When HgP2 (11-20) (space group P63/mmc, hexagonal) (9.9 Å film) is calculated with PBEsol, the average nearest-neighbor distance ⟨d_NN⟩ is 2.401 Å, the slab thickness between the outermost nuclei is 8.674 Å and the closest atom–atom distance is 2.147 Å.
When a Sr substitutional on Yb (Sr_Yb) in cubic Yb4As3 (1 in 16) is calculated with PBEsol, the mean density of states in a window of roughly ±0.4 eV centred on E_F is 0.615 states/eV per atom.
When a Sn substitutional on Al (Sn_Al) in YGaAl2 (space group P4/mmm, tetragonal) (1 in 16) is calculated with HSE06, the substitutional energy is 0.16 eV.
We ran optPBE-vdW on HfNb2VC4 (1 0 0) (space group I4/mmm, tetragonal) (8.9 Å film) and found that its vacuum work function is 3.85 eV.
When SrMg2O3 (0 1 0) (space group Immm, orthorhombic) (8.3 Å film) is calculated with r2SCAN+D3(BJ)-ATM, the E_vac − E_CBM is 1.36 eV.
We ran PET-OMat-S (machine-learned potential) on MoCo3Al2 (space group P4/mmm) (remark: without LO-TO splitting) and found that its highest Γ-point phonon frequency is 374 cm⁻¹.
We ran HSE06 on the (010) surface of Mg2Cd2ZnS5 (space group Cm) (4.0 Å film) and found that its computed lowest direct bandgap is 3.826 eV.
We ran HSEsol on RbGdTe4 (1 0 0) (space group P4/nbm, tetragonal) (13.5 Å film) (remark: doubtful: it includes the strain energy of another functional's geometry) and found that its surface formation energy is 0.41 J/m^2.